{"formula": "Ga6Ni2Co", "sg": "P-3m1, #164", "case": "Li_Ni, 1 of 8 replaced", "xc": "HSE", "N(E) within ~0.4 eV of EF [states/eV per atom]": 0.379}
{"formula": "Mo3Nb2Hf", "sg": "P4/mmm, #123", "case": "Sc_Nb, 1 of 8 replaced", "xc": "HSE", "ΔE_sub [eV]": 1.48}